DFT results

- CaNiGe(100) surface in P4/nmm, tetragonal, 8.3 Å film: SCAN+rVV10 near-Fermi-level density of states (DOS, window half-width ≈ 0.2 eV) 0.646 states/eV per atom
- Au8Ag3In2(110) surface in Cmmm, orthorhombic, 14.0 Å film: AM05 (remark: doubtful) near-Fermi-level density of states (DOS, window half-width ≈ 0.2 eV) 0.301 states/eV per atom
- CoPt5Cu4 in P4/mmm, tetragonal: PBEsol near-Fermi-level density of states (DOS, window half-width ≈ 0.2 eV) 0.890 states/eV per atom, spin polarization ratio near the Fermi energy -19.30 %, VRH shear modulus G 82.91 GPa, modulus of elasticity (Hill average) 222.2 GPa, second-order elastic constant C11 380.1 GPa, second-order elastic constant C12 140.1 GPa
- Sc5Pt4Ga in P4/mmm, (110) surface, 9.3 Å film: SG4 near-Fermi-level density of states (DOS, window half-width ≈ 0.2 eV) 0.484 states/eV per atom
- Hf2Ta2NbC5 in I4/mmm, (110) surface, 9.0 Å film: r2SCAN near-Fermi-level density of states (DOS, window half-width ≈ 0.2 eV) 0.196 states/eV per atom
- MoNiB2 in P21/m, (110) surface, 11.6 Å film: mBEEF near-Fermi-level density of states (DOS, window half-width ≈ 0.2 eV) 0.412 states/eV per atom
- Y4Pd2Ag in R-3m, (10-11) surface, 12.6 Å film: BEEF-vdW near-Fermi-level density of states (DOS, window half-width ≈ 0.2 eV) 0.873 states/eV per atom
- SrMgPd2Ga(100) surface in I-4m2, tetragonal, 8.4 Å film: HSE06 (remark: doubtful) near-Fermi-level density of states (DOS, window half-width ≈ 0.2 eV) 0.438 states/eV per atom
- Rh4Pt5Zn in P4/mmm, tetragonal: HSE06 near-Fermi-level density of states (DOS, window half-width ≈ 0.2 eV) 0.900 states/eV per atom
- Co3Cu2Al2(11-20) surface in R3m, rhombohedral, 6.5 Å film: PBEsol near-Fermi-level density of states (DOS, window half-width ≈ 0.2 eV) 0.804 states/eV per atom, spin polarization ratio near the Fermi energy -50.06 %, maximum spin magnetic moment on a single atom 1.867 Bohr magnetons
- Sc4RuCo(100) surface in I422, tetragonal, 12.5 Å film: N12 near-Fermi-level density of states (DOS, window half-width ≈ 0.2 eV) 0.895 states/eV per atom
- VW2CN2 in P-6m2, hexagonal: HSE06 near-Fermi-level density of states (DOS, window half-width ≈ 0.2 eV) 0.284 states/eV per atom
- Ti2Al3(110) surface in P4/m, tetragonal, 8.9 Å film: PBEsol near-Fermi-level density of states (DOS, window half-width ≈ 0.2 eV) 1.004 states/eV per atom
- Ru5Ni2 in R-3m, rhombohedral: HSE06 near-Fermi-level density of states (DOS, window half-width ≈ 0.2 eV) 0.938 states/eV per atom
- Sc2AsSb(110) surface in P4/mmm, tetragonal, 11.2 Å film: rMS-RPBEl near-Fermi-level density of states (DOS, window half-width ≈ 0.2 eV) 0.077 states/eV per atom
- Ti2VGe6 in C222, orthorhombic: PBEsol near-Fermi-level density of states (DOS, window half-width ≈ 0.2 eV) 0.385 states/eV per atom, VRH shear modulus G 106.2 GPa, modulus of elasticity (Hill average) 252.4 GPa, Voigt-Reuss-Hill Poisson ratio ν_VRH 0.188, v_L (polycrystal) 6.219 km/s, isotropic aggregate V_S 3.854 km/s
- Ca3Pd2In3Ge in P-62m, hexagonal: r²SCAN+D3(BJ)-ATM (remark: doubtful) near-Fermi-level density of states (DOS, window half-width ≈ 0.2 eV) 0.353 states/eV per atom
- PdNi3(10-10) surface in R-3m, rhombohedral, 5.2 Å film: HSE06 near-Fermi-level density of states (DOS, window half-width ≈ 0.2 eV) 0.249 states/eV per atom, spin polarization ratio near the Fermi energy -9.91 %, maximum spin magnetic moment on a single atom 1.365 Bohr magnetons
- La3Ir(100) surface in Pnma, orthorhombic, 7.3 Å film: r2SCAN near-Fermi-level density of states (DOS, window half-width ≈ 0.2 eV) 1.139 states/eV per atom
- TiNbSi(10-10) surface in P-62m, hexagonal, 17.6 Å film: mBEEF near-Fermi-level density of states (DOS, window half-width ≈ 0.2 eV) 0.614 states/eV per atom
- AgCu9(110) surface in P4/mmm, tetragonal, 5.5 Å film: LDA (remark: doubtful) near-Fermi-level density of states (DOS, window half-width ≈ 0.2 eV) 0.304 states/eV per atom
- ZrCu2Ga(110) surface in Fm-3m, cubic, 6.5 Å film: PBEsol near-Fermi-level density of states (DOS, window half-width ≈ 0.2 eV) 0.610 states/eV per atom
- Ti4Ru(10-10) surface in R-3m, rhombohedral, 7.7 Å film: HSE06 near-Fermi-level density of states (DOS, window half-width ≈ 0.2 eV) 0.513 states/eV per atom
- V4MnAl in P4/mmm, tetragonal: MS-B86bl near-Fermi-level density of states (DOS, window half-width ≈ 0.2 eV) 1.114 states/eV per atom